Relaxed structures from a DFT study of these cases:
- a 2-atom Co cluster on α-cristobalite SiO2(101) with 2.4 OSiMe3 and 2.4 OH per nm²
- a single Co adatom on α-cristobalite SiO2(101) with 2.4 OSiMe3 and 2.4 OH per nm²
- a 3-atom Co cluster on α-cristobalite SiO2(101) with 2.4 OSiMe3 and 2.4 OH per nm²
- a 4-atom Co cluster on α-cristobalite SiO2(101) with 2.4 OSiMe3 and 2.4 OH per nm²
- a 5-atom Co cluster on α-cristobalite SiO2(101) with 2.4 OSiMe3 and 2.4 OH per nm²
- a 6-atom Co cluster on α-cristobalite SiO2(101) with 2.4 OSiMe3 and 2.4 OH per nm²

They can include metastable forms and reference structures, such as a clean host or a free molecule. Learned potentials proposed many of the starting structures, and made any amorphous part.

A slab (C12Co3H48O64Si36, net moment 5 μB), relaxed in rev-vdW-DF2 with the first 40 atoms held:
163
Lattice="12.8567 0 0 -2.0524 12.6918 0 0 0 30.6" pbc="T T F"
H 7.08 2.814 2
H 3.353 5.987 2
H -0.375 9.16 2
H 8.755 12.333 2
H 1.73 0.184 2.474
H 10.859 3.357 2.474
H 7.132 6.53 2.474
H 3.405 9.703 2.474
O 5.86 1.102 3.332
O 2.133 4.275 3.332
O 11.262 7.448 3.332
O 7.535 10.621 3.332
Si 6.589 2.542 3.355
Si 2.862 5.715 3.355
Si -0.866 8.888 3.355
Si 8.264 12.061 3.355
Si 2.254 0.294 3.843
O 9.266 0.518 3.774
Si 11.383 3.467 3.843
O 5.539 3.691 3.774
Si 7.656 6.64 3.843
O 1.812 6.864 3.774
Si 3.929 9.813 3.843
O 10.942 10.037 3.774
O 0 2.816 3.898
O 9.129 5.989 3.898
O 5.402 9.162 3.898
O 1.675 12.335 3.898
Si 5.232 0.017 4.345
O 2.383 1.84 4.29
Si 1.505 3.19 4.345
O 11.512 5.013 4.29
Si 10.634 6.363 4.345
O 7.785 8.186 4.29
Si 6.907 9.536 4.345
O 4.058 11.358 4.29
O 7.806 2.577 4.414
O 4.078 5.75 4.414
O 0.351 8.923 4.414
O 9.48 12.096 4.414
Si 9.105 1.72 4.855
O 10.42 2.671 4.894
Si 5.374 4.891 4.861
O 6.691 5.842 4.892
Si 1.651 8.063 4.861
O 2.963 9.018 4.89
Si 10.779 11.229 4.869
O -0.771 12.195 4.894
O 1.557 3.826 5.845
O 5.257 0.619 5.864
O 10.716 6.984 5.85
O 6.943 10.141 5.864
O 8.869 1.131 6.346
O 1.433 7.456 6.347
O 5.111 4.314 6.352
O 10.565 10.607 6.355
O 9.381 5.185 7.215
O 0.236 2.059 7.267
Si 1 3.504 7.331
Si 10.123 6.63 7.318
O 5.627 8.362 7.301
O 1.892 11.54 7.318
Si 4.69 0.288 7.357
Si 6.384 9.803 7.355
O 9.035 7.762 7.731
Si 9.484 1.266 7.84
O 3.63 1.438 7.799
O 7.238 3.721 7.794
Si 5.761 4.401 7.838
O -0.076 4.635 7.775
Si 2.059 7.6 7.841
O 5.331 10.952 7.816
O 10.961 0.587 7.885
O 3.517 6.883 7.913
Si -1.685 10.709 7.865
O -0.207 10.055 7.956
Si 12.485 0.954 8.278
O 9.65 2.807 8.338
Si 8.728 4.148 8.289
O 2.242 9.143 8.303
O -1.557 12.285 8.289
O 2.183 3.507 8.437
O 5.932 5.941 8.36
Si 5.024 7.295 8.378
Si 1.305 10.481 8.421
O 5.897 0.315 8.454
O 11.276 6.641 8.469
O 7.579 9.792 8.462
O 8.513 0.475 8.855
Si 3.49 2.637 8.892
O 4.809 3.593 8.863
Si -0.224 5.833 8.875
O 1.046 6.844 8.857
Si 8.892 8.919 8.867
O 10.185 9.909 8.878
Si 5.17 12.172 8.886
O 12.599 1.508 9.848
O 8.713 4.772 9.795
H 8.291 5.641 9.905
O 5.087 7.882 9.906
O 1.423 11.046 9.925
H 12.303 2.407 10.083
H 4.668 8.745 10.069
O 8.714 8.211 10.315
O 3.251 2.105 10.393
O -0.328 5.224 10.372
O 5.062 11.63 10.407
H 0.662 11.402 10.479
H 8.159 12.064 10.567
H 2.706 6.12 10.86
H 2.628 4.346 10.951
H 7.864 10.389 11.077
Co 0.806 0.29 11.15
H 6.096 2.891 11.222
C 7.771 11.436 11.382
H 3.124 12.48 11.432
H 8.377 1.644 11.477
C 2.368 5.272 11.473
H 10.479 5.907 11.481
H 11.305 9.197 11.55
H 4.958 4.135 11.767
Si 0.539 5.408 11.811
H 0.485 7.899 11.817
Si 6.009 11.884 11.782
Si 3.902 1.89 11.927
Si 9.15 8.001 11.914
C 5.329 3.12 11.976
H 8.89 5.557 12.188
C 9.737 6.259 12.207
H 9.968 10.269 12.245
Co -1.199 11.141 12.168
C 4.592 0.166 12.282
C 8.105 0.984 12.315
C 10.488 9.276 12.308
H 8.412 11.617 12.26
H 2.928 5.305 12.421
H 0.101 3.049 12.545
H 1.864 11.961 12.493
Co 2.368 0.148 12.641
C 0.299 7.105 12.558
H 6.779 7.795 12.575
H 7.169 1.349 12.749
H 5.216 9.733 12.747
C -0.158 4.06 12.905
H 11.601 4.135 12.928
H 5.812 3.133 12.965
H -0.692 7.26 12.997
C 7.674 8.257 13.022
H 8.894 1.087 13.079
C 5.256 10.777 13.09
H 5.248 0.29 13.159
H 10.173 6.208 13.218
H 7.456 9.31 13.221
H 10.888 9.114 13.325
H 4.23 11.086 13.327
H 2.285 3.211 13.368
H 1.043 7.237 13.36
C 2.845 2.274 13.453
H 2.053 1.52 13.786
H 0.205 4.141 13.941
H 7.858 7.76 13.988
H 5.842 10.803 14.021
H 3.557 2.37 14.294

A slab (C12Co4H48O64Si36, net moment 10 μB), relaxed in r2SCAN+rVV10 with the first 40 atoms held:
164
Lattice="12.8567 0 0 -2.0524 12.6918 0 0 0 30.6" pbc="T T F"
H 7.08 2.814 2
H 3.353 5.987 2
H -0.375 9.16 2
H 8.755 12.333 2
H 1.73 0.184 2.474
H 10.859 3.357 2.474
H 7.132 6.53 2.474
H 3.405 9.703 2.474
O 5.86 1.102 3.332
O 2.133 4.275 3.332
O 11.262 7.448 3.332
O 7.535 10.621 3.332
Si 6.589 2.542 3.355
Si 2.862 5.715 3.355
Si -0.866 8.888 3.355
Si 8.264 12.061 3.355
Si 2.254 0.294 3.843
O 9.266 0.518 3.774
Si 11.383 3.467 3.843
O 5.539 3.691 3.774
Si 7.656 6.64 3.843
O 1.812 6.864 3.774
Si 3.929 9.813 3.843
O 10.942 10.037 3.774
O 0 2.816 3.898
O 9.129 5.989 3.898
O 5.402 9.162 3.898
O 1.675 12.335 3.898
Si 5.232 0.017 4.345
O 2.383 1.84 4.29
Si 1.505 3.19 4.345
O 11.512 5.013 4.29
Si 10.634 6.363 4.345
O 7.785 8.186 4.29
Si 6.907 9.536 4.345
O 4.058 11.358 4.29
O 7.806 2.577 4.414
O 4.078 5.75 4.414
O 0.351 8.923 4.414
O 9.48 12.096 4.414
Si 9.104 1.723 4.835
Si 5.376 4.892 4.846
Si 1.649 8.069 4.839
O 10.41 2.671 4.864
O 6.681 5.845 4.864
O 2.957 9.016 4.864
Si 10.778 11.235 4.855
O -0.774 12.191 4.864
O 5.277 0.63 5.838
O 10.676 7 5.828
O 6.933 10.155 5.843
O 1.522 3.798 5.851
O 8.883 1.125 6.311
O 5.177 4.3 6.333
O 1.434 7.485 6.323
O 10.592 10.64 6.346
O 9.618 5.063 7.218
Si 4.84 0.189 7.327
O 0.499 1.886 7.312
Si 10.256 6.546 7.317
O 5.878 8.225 7.252
Si 6.505 9.712 7.335
O 2.117 11.412 7.253
Si 1.13 3.372 7.361
O 11.099 0.583 7.65
O 7.375 3.769 7.717
O 3.636 6.935 7.674
Si 9.601 1.161 7.751
Si 5.865 4.327 7.794
Si 2.139 7.524 7.772
O -0.11 10.098 7.801
Si -1.619 10.668 7.832
O 3.74 1.223 7.89
O 9.14 7.557 7.9
O 5.397 10.719 7.942
O 0.027 4.378 7.985
O 6.117 0.235 8.31
Si 12.552 0.884 8.298
O 9.68 2.669 8.338
O 2.424 3.437 8.323
Si 8.872 4.063 8.251
O 11.539 6.597 8.287
Si 5.108 7.226 8.267
O 7.773 9.757 8.329
Si 1.391 10.42 8.313
O 5.923 5.837 8.386
O 2.216 9.028 8.368
O -1.557 12.179 8.411
O 8.732 0.235 8.733
O 5.008 3.389 8.781
O 1.283 6.594 8.759
O 10.343 9.743 8.809
Si 5.32 12.062 8.846
Si 3.646 2.518 8.853
Si -0.08 5.734 8.867
Si 8.998 8.852 8.861
O 12.445 1.48 9.801
O 8.89 4.681 9.751
O 5.064 7.84 9.77
O 1.443 11.035 9.81
H 12.082 2.362 9.92
H 8.406 5.499 9.897
H 4.635 8.693 9.895
H 1.039 11.891 9.983
O 3.404 2.015 10.358
O -0.303 5.401 10.421
O 8.704 8.344 10.356
H 0.046 8.47 10.441
O 5.147 11.692 10.399
H 7.68 2.134 10.636
H 11.204 8.245 10.848
H 5.983 1.747 10.931
H 3.849 5.003 11.126
C -0.637 8.136 11.227
H 9.887 0.3 11.317
C 6.986 1.693 11.357
H 0.921 3.611 11.411
H 6.824 6.037 11.406
H 6.366 9.898 11.36
H 5.237 4.046 11.649
H 2.251 6.806 11.595
Si -0.181 6.408 11.755
Si 8.037 8.126 11.845
Si 5.432 12.633 11.753
Si 3.194 2.71 11.86
C 4.194 4.283 11.873
H 8.44 5.642 12.034
H 0.871 1.967 12.053
C 1.373 2.934 12.137
C 7.607 6.34 12.109
H -0.495 8.841 12.06
C 6.519 9.148 12.135
H 5.634 8.51 12.161
C 7.249 12.64 12.171
H 7.013 2.321 12.251
C 1.562 6.498 12.386
H 7.636 11.664 12.464
H 10.517 5.594 12.655
H 4.162 4.779 12.846
H 1.92 5.563 12.812
H 9.639 9.706 12.789
H 3.352 11.801 12.766
H 3.412 0.525 12.997
H 9.487 0.638 12.999
C 11.544 5.651 13.021
H 10.209 7.991 12.996
C 3.821 1.531 13.149
H 1.181 3.327 13.139
H 7.177 6.234 13.11
C 9.354 8.677 13.075
H 6.592 9.663 13.094
C 4.393 11.871 13.094
H 4.906 1.449 13.165
H 11.869 4.631 13.236
H 1.597 7.262 13.173
H 4.736 10.861 13.319
H 11.553 6.213 13.959
H 4.414 12.449 14.021
H 3.496 1.861 14.14
H 8.944 8.658 14.091
Co -0.171 11.161 14.138
Co 11.223 9.474 14.191
Co 1.689 10.14 14.575
Co 0.144 8.868 15.395

A slab (C12Co4H48O64Si36, net moment 8 μB), relaxed in r2SCAN+rVV10 with the first 40 atoms held:
164
Lattice="12.8567 0 0 -2.0524 12.6918 0 0 0 30.6" pbc="T T F"
H 7.08 2.814 2
H 3.353 5.987 2
H -0.375 9.16 2
H 8.755 12.333 2
H 1.73 0.184 2.474
H 10.859 3.357 2.474
H 7.132 6.53 2.474
H 3.405 9.703 2.474
O 5.86 1.102 3.332
O 2.133 4.275 3.332
O 11.262 7.448 3.332
O 7.535 10.621 3.332
Si 6.589 2.542 3.355
Si 2.862 5.715 3.355
Si -0.866 8.888 3.355
Si 8.264 12.061 3.355
Si 2.254 0.294 3.843
O 9.266 0.518 3.774
Si 11.383 3.467 3.843
O 5.539 3.691 3.774
Si 7.656 6.64 3.843
O 1.812 6.864 3.774
Si 3.929 9.813 3.843
O 10.942 10.037 3.774
O 0 2.816 3.898
O 9.129 5.989 3.898
O 5.402 9.162 3.898
O 1.675 12.335 3.898
Si 5.232 0.017 4.345
O 2.383 1.84 4.29
Si 1.505 3.19 4.345
O 11.512 5.013 4.29
Si 10.634 6.363 4.345
O 7.785 8.186 4.29
Si 6.907 9.536 4.345
O 4.058 11.358 4.29
O 7.806 2.577 4.414
O 4.078 5.75 4.414
O 0.351 8.923 4.414
O 9.48 12.096 4.414
Si 9.104 1.723 4.832
Si 5.378 4.894 4.842
Si 1.647 8.067 4.842
O 10.411 2.671 4.865
O 6.681 5.846 4.864
O 2.956 9.015 4.865
Si 10.777 11.234 4.856
O -0.775 12.19 4.864
O 5.25 0.634 5.839
O 1.536 3.805 5.844
O 10.688 6.99 5.839
O 6.92 10.161 5.841
O 8.888 1.117 6.305
O 5.196 4.29 6.326
O 1.431 7.477 6.326
O 10.592 10.637 6.346
O 9.695 5.022 7.209
O 5.92 8.194 7.235
Si 4.885 0.157 7.337
O 0.587 1.839 7.289
Si 1.181 3.339 7.349
Si 10.306 6.516 7.337
Si 6.54 9.683 7.338
O 2.186 11.369 7.266
O 11.156 0.589 7.577
O 3.66 6.926 7.627
Si 9.647 1.133 7.725
O 7.431 3.786 7.683
O -0.08 10.094 7.748
Si 5.913 4.315 7.772
Si 2.157 7.495 7.766
Si -1.597 10.643 7.823
O 3.785 1.147 7.988
O 0.074 4.319 7.999
O 9.192 7.5 7.965
O 5.435 10.659 8.007
O 6.211 0.224 8.248
Si 8.926 4.043 8.244
Si 5.123 7.212 8.247
Si 12.594 0.864 8.266
O 9.712 2.634 8.331
O 2.503 3.415 8.273
O 11.6 6.545 8.301
O 7.842 9.728 8.279
Si 1.411 10.39 8.304
O 5.928 5.816 8.383
O 2.219 8.991 8.383
O -1.54 12.15 8.421
O 8.825 0.164 8.704
O 5.089 3.337 8.747
O 1.334 6.538 8.761
O 10.396 9.699 8.806
Si 5.38 12.045 8.847
Si 3.708 2.508 8.852
Si -0.026 5.674 8.884
Si 9.033 8.826 8.89
O 8.965 4.653 9.742
O 5.054 7.834 9.742
O 12.456 1.496 9.755
H 12.015 2.348 9.833
O 1.415 11.012 9.802
H 4.649 8.698 9.858
H 1.004 11.872 9.932
H 8.388 5.39 9.967
H 7.824 2.132 10.343
O 3.448 2.132 10.399
O -0.216 5.284 10.431
O 8.699 8.402 10.394
O 5.164 11.771 10.413
H 2.77 5.303 10.608
H -0.103 8.261 10.711
H 6.128 1.97 10.801
H 4.484 4.896 10.787
H 11.012 8.004 10.833
H 6.705 6.086 10.969
C 7.153 1.842 11.154
H 9.952 0.31 11.335
C 3.507 4.853 11.276
H 6.32 9.919 11.259
C -0.902 7.887 11.361
Si 7.519 0.101 11.704
Si 3.132 3.09 11.718
H 0.678 3.183 11.65
Si -0.515 6.133 11.84
C 7.325 6.315 11.841
Si 7.915 8.079 11.826
H 8.117 5.574 11.949
H 7.332 2.547 11.975
H 10.163 4.987 12.005
C 6.449 9.205 12.071
C 9.319 0.036 12.182
H 1.239 1.624 12.245
H 3.58 5.47 12.175
H -0.926 8.537 12.237
H 5.533 8.618 12.15
C 1.414 2.701 12.294
H 1.769 6.839 12.506
H 7.589 11.752 12.545
H 5.33 3.072 12.735
C 11.004 5.151 12.68
H 6.679 6.186 12.721
H 3.316 12.159 12.723
H 11.405 4.167 12.943
H 9.506 0.766 12.978
C 0.975 6.239 12.954
H 6.563 9.771 12.998
C 4.357 2.647 13.085
C 4.35 12.21 13.071
H 1.388 5.276 13.248
H 9.952 7.706 13.224
C 9.105 8.39 13.221
H 9.492 9.412 13.188
H 4.483 1.578 13.26
H 1.239 3.028 13.321
H 4.632 11.209 13.402
H 10.632 5.606 13.6
H 6.449 0.188 13.935
H 0.655 6.752 13.867
H 3.925 3.132 13.995
H 8.569 8.266 14.168
Co 5.701 3.688 14.461
Co 7.887 3.115 14.851
Co 5.047 5.822 15.05
Co 7.087 5.086 15.597

A slab (C12Co4H48O64Si36, net moment 8 μB), relaxed in r2SCAN+rVV10 with the first 40 atoms held:
164
Lattice="12.8567 0 0 -2.0524 12.6918 0 0 0 30.6" pbc="T T F"
H 7.08 2.814 2
H 3.353 5.987 2
H -0.375 9.16 2
H 8.755 12.333 2
H 1.73 0.184 2.474
H 10.859 3.357 2.474
H 7.132 6.53 2.474
H 3.405 9.703 2.474
O 5.86 1.102 3.332
O 2.133 4.275 3.332
O 11.262 7.448 3.332
O 7.535 10.621 3.332
Si 6.589 2.542 3.355
Si 2.862 5.715 3.355
Si -0.866 8.888 3.355
Si 8.264 12.061 3.355
Si 2.254 0.294 3.843
O 9.266 0.518 3.774
Si 11.383 3.467 3.843
O 5.539 3.691 3.774
Si 7.656 6.64 3.843
O 1.812 6.864 3.774
Si 3.929 9.813 3.843
O 10.942 10.037 3.774
O 0 2.816 3.898
O 9.129 5.989 3.898
O 5.402 9.162 3.898
O 1.675 12.335 3.898
Si 5.232 0.017 4.345
O 2.383 1.84 4.29
Si 1.505 3.19 4.345
O 11.512 5.013 4.29
Si 10.634 6.363 4.345
O 7.785 8.186 4.29
Si 6.907 9.536 4.345
O 4.058 11.358 4.29
O 7.806 2.577 4.414
O 4.078 5.75 4.414
O 0.351 8.923 4.414
O 9.48 12.096 4.414
Si 9.104 1.723 4.832
Si 5.378 4.894 4.842
Si 1.647 8.067 4.842
O 10.411 2.671 4.865
O 6.682 5.846 4.864
O 2.956 9.015 4.865
Si 10.778 11.234 4.856
O -0.775 12.19 4.864
O 5.251 0.635 5.839
O 1.536 3.805 5.844
O 10.687 6.99 5.839
O 6.92 10.161 5.841
O 8.888 1.117 6.305
O 5.196 4.29 6.327
O 1.432 7.477 6.326
O 10.592 10.636 6.346
O 9.693 5.024 7.212
O 5.92 8.194 7.236
Si 4.884 0.157 7.336
O 0.583 1.841 7.289
Si 1.179 3.34 7.35
Si 10.305 6.517 7.337
Si 6.54 9.684 7.338
O 2.185 11.37 7.263
O 11.154 0.587 7.577
O 3.66 6.927 7.627
Si 9.646 1.133 7.725
O 7.43 3.786 7.688
O -0.08 10.094 7.747
Si 5.912 4.315 7.773
Si 2.158 7.496 7.767
Si -1.597 10.643 7.823
O 3.783 1.148 7.984
O 0.073 4.321 8
O 9.191 7.502 7.965
O 5.434 10.66 8.005
O 6.209 0.224 8.248
Si 8.925 4.043 8.246
Si 5.124 7.212 8.249
Si 12.592 0.863 8.266
O 9.712 2.634 8.33
O 2.499 3.414 8.275
O 11.6 6.548 8.299
O 7.841 9.73 8.28
Si 1.411 10.391 8.303
O 5.926 5.816 8.385
O 2.219 8.993 8.383
O -1.538 12.151 8.418
O 8.822 0.165 8.704
O 5.084 3.337 8.747
O 1.335 6.539 8.761
O 10.396 9.7 8.806
Si 5.379 12.045 8.846
Si 3.705 2.506 8.852
Si -0.026 5.677 8.884
Si 9.033 8.828 8.89
O 8.966 4.651 9.745
O 5.054 7.834 9.744
O 12.453 1.492 9.755
H 12.012 2.343 9.837
O 1.415 11.015 9.8
H 4.653 8.702 9.858
H 1.005 11.875 9.928
H 8.391 5.389 9.97
H 7.816 2.131 10.345
O 3.445 2.124 10.398
O -0.219 5.291 10.431
O 8.701 8.404 10.394
O 5.163 11.77 10.412
H 2.833 5.296 10.617
H -0.095 8.274 10.702
H 6.119 1.968 10.795
H 4.536 4.858 10.837
H 11.021 8.016 10.83
H 6.712 6.091 10.975
C 7.141 1.841 11.153
H 9.944 0.294 11.34
C 3.546 4.831 11.302
H 6.33 9.928 11.265
C -0.891 7.901 11.355
H 0.675 3.227 11.622
Si 7.509 0.1 11.705
Si 3.126 3.073 11.723
Si -0.503 6.147 11.838
C 7.333 6.32 11.847
Si 7.92 8.084 11.828
H 7.317 2.546 11.974
H 10.171 5.013 12.03
H 8.126 5.578 11.953
H 5.536 8.621 12.142
C 6.453 9.208 12.073
C 9.306 0.041 12.191
H 1.19 1.647 12.201
H 3.606 5.444 12.205
H -0.914 8.553 12.23
C 1.391 2.718 12.268
H 1.794 6.84 12.471
H 7.572 11.765 12.578
C 11.02 5.175 12.695
H 6.688 6.188 12.727
H 3.303 12.143 12.707
H 5.312 2.947 12.769
C 0.998 6.255 12.935
H 9.492 0.789 12.97
H 11.418 4.189 12.955
H 6.562 9.767 13.005
C 4.311 2.583 13.108
C 4.334 12.203 13.064
H 1.405 5.292 13.238
H 9.964 7.722 13.218
C 9.114 8.4 13.22
H 9.494 9.425 13.185
H 4.377 1.512 13.298
H 1.211 3.036 13.297
H 4.623 11.205 13.399
H 10.661 5.634 13.617
H 0.694 6.783 13.845
H 6.42 0.182 13.928
H 3.893 3.1 14.006
H 8.583 8.273 14.168
Co 5.686 3.599 14.483
Co 7.848 2.956 14.894
Co 5.095 5.759 15.047
Co 7.121 4.977 15.583

A slab (C12Co4H48O64Si36, net moment 8 μB), relaxed in r2SCAN+rVV10 with the first 40 atoms held:
164
Lattice="12.8567 0 0 -2.0524 12.6918 0 0 0 30.6" pbc="T T F"
H 7.08 2.814 2
H 3.353 5.987 2
H -0.375 9.16 2
H 8.755 12.333 2
H 1.73 0.184 2.474
H 10.859 3.357 2.474
H 7.132 6.53 2.474
H 3.405 9.703 2.474
O 5.86 1.102 3.332
O 2.133 4.275 3.332
O 11.262 7.448 3.332
O 7.535 10.621 3.332
Si 6.589 2.542 3.355
Si 2.862 5.715 3.355
Si -0.866 8.888 3.355
Si 8.264 12.061 3.355
Si 2.254 0.294 3.843
O 9.266 0.518 3.774
Si 11.383 3.467 3.843
O 5.539 3.691 3.774
Si 7.656 6.64 3.843
O 1.812 6.864 3.774
Si 3.929 9.813 3.843
O 10.942 10.037 3.774
O 0 2.816 3.898
O 9.129 5.989 3.898
O 5.402 9.162 3.898
O 1.675 12.335 3.898
Si 5.232 0.017 4.345
O 2.383 1.84 4.29
Si 1.505 3.19 4.345
O 11.512 5.013 4.29
Si 10.634 6.363 4.345
O 7.785 8.186 4.29
Si 6.907 9.536 4.345
O 4.058 11.358 4.29
O 7.806 2.577 4.414
O 4.078 5.75 4.414
O 0.351 8.923 4.414
O 9.48 12.096 4.414
Si 9.105 1.727 4.826
Si 5.375 4.891 4.848
Si 1.65 8.064 4.842
O 10.412 2.672 4.864
O 6.68 5.843 4.864
O 2.95 9.022 4.867
Si 10.776 11.237 4.854
O -0.771 12.185 4.865
O 5.301 0.612 5.844
O 1.562 3.812 5.836
O 10.659 7.008 5.828
O 6.902 10.147 5.852
O 8.88 1.135 6.298
O 5.172 4.284 6.33
O 1.451 7.452 6.319
O 10.564 10.667 6.353
O 0.421 1.936 7.246
O 9.428 5.162 7.184
Si 4.779 0.286 7.33
Si 1.065 3.417 7.318
Si 10.141 6.609 7.305
O 5.707 8.33 7.289
O 1.968 11.543 7.306
Si 6.407 9.782 7.353
O 11.049 0.612 7.712
Si 9.569 1.244 7.745
O 3.715 1.415 7.754
O 7.294 3.74 7.828
Si 5.812 4.386 7.812
O -0.063 4.466 7.801
O 3.563 6.915 7.848
Si 2.078 7.524 7.805
O 9.073 7.689 7.846
O -0.202 10.127 7.866
Si -1.703 10.732 7.858
O 5.352 10.879 7.907
Si 12.519 0.957 8.292
O 9.694 2.774 8.257
Si 8.805 4.123 8.26
O 5.947 5.921 8.287
O 11.386 6.599 8.329
O 2.152 9.077 8.282
Si 1.314 10.446 8.28
O 5.986 0.292 8.4
O 2.279 3.494 8.379
Si 5.061 7.283 8.353
O 7.656 9.814 8.376
O -1.589 12.251 8.406
O 8.63 0.407 8.732
Si 3.56 2.612 8.832
O 4.87 3.56 8.832
Si -0.197 5.729 8.802
O 1.122 6.664 8.771
O 10.233 9.85 8.842
Si 8.904 8.924 8.88
Si 5.261 12.175 8.869
O 12.475 1.615 9.771
O 8.912 4.732 9.759
O 5.154 7.845 9.847
H 12.184 2.527 9.871
O 1.434 10.944 9.857
H 8.301 5.433 10.006
H 1.214 11.847 10.115
O 3.344 1.95 10.274
O -0.391 5.184 10.305
H 4.396 8.246 10.385
O 8.656 8.378 10.368
O 5.201 11.866 10.451
H 7.918 2.37 10.578
H -0.123 8.228 10.671
H 10.199 0.87 11.03
H 6.591 6.164 11.02
H 11.014 7.909 10.969
H 6.287 1.922 11.07
Co 2.54 9.665 11.056
H 6.063 9.577 11.229
H 8.078 11.814 11.175
C 7.338 1.891 11.367
C -0.84 7.805 11.383
H 2.022 6.289 11.45
C 9.776 0.056 11.62
Si 7.908 0.14 11.659
H 0.954 3.275 11.675
H 3.908 4.621 11.651
Si -0.366 6.046 11.734
Si 7.938 8.095 11.831
Si 3.196 2.257 11.903
C 7.215 6.38 11.889
H 7.975 5.605 12.013
H 0.836 1.572 12.095
H 5.258 3.615 12.155
C 6.605 9.368 12.163
C 1.393 2.49 12.292
H 7.455 2.496 12.27
C 4.19 3.785 12.298
Co 2.745 7.896 12.284
H -0.766 8.41 12.29
Co 4.311 9.757 12.341
H 4.829 0.461 12.371
C 1.402 6.086 12.353
H 10.358 5.08 12.471
H 10.194 0.125 12.628
H 7.056 10.276 12.558
H 1.134 12.57 12.604
C 3.845 0.739 12.753
H 1.768 5.173 12.819
H 6.554 6.316 12.759
C 11.365 5.131 12.892
H 5.95 8.902 12.939
H 11.718 4.106 13.028
H 1.451 6.904 13.132
H 9.711 9.262 13.105
H 9.935 7.514 13.205
C 9.189 8.306 13.189
H 4.285 11.54 13.177
H 1.253 2.757 13.343
H 4.036 4.101 13.333
C 5.193 12.185 13.282
Co 2.601 9.507 13.74
H 3.938 0.88 13.832
H 6.893 0.318 13.909
H 11.308 5.603 13.875
H 5.931 11.636 13.867
H 8.669 8.294 14.151
